Calculated properties

Calculations on AgCu2Sn in F-43m with PET-MAD-S 1.6 (machine-learned potential) yield a frequency of the lowest Γ-point optical mode (negative values denote imaginary frequencies) of 83.19 cm⁻¹.